Au7 Ba8 Cs2 Pt3 (space group Amm2) by DFT-PBE -> E_hull (compound itself excluded from the hull) 26 meV atom⁻¹
CaPt (space group Pm-3m) by r2SCAN+rVV10 -> E_hull (compound itself excluded from the hull) 33 meV atom⁻¹, electronic density of states at the Fermi level N(E_F) 0.24 per eV per atom
F6 In1 Y1 (space group Amm2) by r2SCAN+rVV10 -> E_hull (compound itself excluded from the hull) 55 meV atom⁻¹
dicalcium phosphate (CaHPO4) (space group Cc) by DFT-r2SCAN -> E_hull (compound itself excluded from the hull) 36 meV atom⁻¹
LiAl2PN4 (space group I-42m) by DFT-r2SCAN -> E_hull (compound itself excluded from the hull) 3 meV atom⁻¹
calcium silicon nitride (CaSiN2) (space group Pna21) by DFT-r2SCAN -> E_hull (compound itself excluded from the hull) 7 meV atom⁻¹
ZrCo2SiC (space group Cmcm) by DFT-r2SCAN -> E_hull (compound itself excluded from the hull) 46 meV atom⁻¹, electronic density of states at the Fermi level N(E_F) 0.29 per eV per atom
C4 Hf2 Nb3 (space group C2/m) by DFT-r2SCAN -> E_hull (compound itself excluded from the hull) 11 meV atom⁻¹
Na3B7O12 (space group I-43d) by DFT-r2SCAN -> E_hull (compound itself excluded from the hull) 75 meV atom⁻¹
Al1 Ga1 P1 Se1 (space group R3m) by optB86b-vdW -> E_hull (compound itself excluded from the hull) 5 meV atom⁻¹
Pb1 S6 W2 Zr1 (space group P63/m) by DFT-r2SCAN -> E_hull (compound itself excluded from the hull) 60 meV atom⁻¹
Mn1 Nb1 Sb1 (space group F-43m) by DFT-r2SCAN -> E_hull (compound itself excluded from the hull) 121 meV atom⁻¹, electronic density of states at the Fermi level N(E_F) 0.34 per eV per atom
La2 Rh1 Si1 (space group Amm2) by DFT-r2SCAN -> E_hull (compound itself excluded from the hull) 49 meV atom⁻¹
ZnIn2S4 (space group P21/m) by r2SCAN+rVV10 -> E_hull (compound itself excluded from the hull) 13 meV atom⁻¹
Ge2 Li6 O9 Sn1 (space group C2) by DFT-r2SCAN -> E_hull (compound itself excluded from the hull) 11 meV atom⁻¹
Ba5 Bi3 La1 (space group Fmmm) by DFT-PBE -> E_hull (compound itself excluded from the hull) 50 meV atom⁻¹
Bi2 Hg1 S4 (space group C2/m) by r2SCAN+rVV10 -> E_hull (compound itself excluded from the hull) 42 meV atom⁻¹
Ge1 I2 La2 (space group P3m1) by r2SCAN+rVV10 -> E_hull (compound itself excluded from the hull) 41 meV atom⁻¹